Calculated properties

With BLYP, we obtain for La2NTe (Cccm) a density of states within about 0.4 eV of the Fermi energy of 0.550 states/eV per atom.
Calculations on a free-standing 2D crystal of orthorhombic ZrSnSe4 (No. 36) (2L) with rVV10 yield a conduction-band effective mass of 0.51 mₑ.
Calculations on the (110) surface plane of cubic ZrRhZnIn (No. 216) (4.6 Å thin film) with HSE06 (remark: doubtful: it includes the strain energy of another functional's geometry) yield a surface energy per unit area of 1.40 J m⁻².
With PBEsol, we obtain for the (010) surface plane of rhombohedral SnGeSeTe (No. 160) (8.3 Å thin film) a surface energy per unit area of 0.32 J m⁻².